Calculated properties

Compound & Method & Remark & Migration barrier of the pair of substitutional Sc and a vacancy on Al sites [eV] \\
\hline
Sc diffusion in bulk Al & DFT (PBEsol) & the same calculation in r2SCAN missed its lab check & 0.95 \\